First-principles data

Crystal & Space group & Case & Functional & Valence band maximum below the vacuum level [eV] \\
\hline
Al2 O6 Pb1 Ti1(001) slab & C2/c & 11.1 Å film & vdW-DF-C09 & 6.14 \\
chalcopyrite-ordered Ga$_{2}$AsSb(110) slab & - & 6.3 Å film & r2SCAN & 4.98 \\
BeHgS2 & Pmn21 & (010) surface, 15.3 Å film & r2SCAN & 5.66 \\
Ag2 Se3 Si1(010) slab & P2$_{1}$/c & 3.4 Å film & HSE06 & 6.07 \\